cesium tin bromide Cs<sub>2</sub>SnBr<sub>6</sub> (P6<sub>3</sub>mc), ion: Br, by: vacancy, directions: 1; r²SCAN+rVV10 (on a learned potential's structures, which DFT didn't relax again where its forces were small, with any size correction from that potential's own relaxations); migration barrier for vacancy-mediated Br diffusion: 0.95 eV